Computed values

With DFT-HSE06, we obtain for a neutral P vacancy (site 2 of 4) in GaAl5P6 [R3] (48-atom cell) a mean outward shift of the defect site's first shell of neighbours of -0.186 Å and a largest shift of a host atom of 0.260 Å. Calculations on Vac_Nb⁰ in ScSi₂NbO₈ [I4̄] (48-atom cell) with DFT-r2SCAN yield a mean outward shift of the defect site's first shell of neighbours of 0.239 Å and a largest shift of a host atom of 0.529 Å.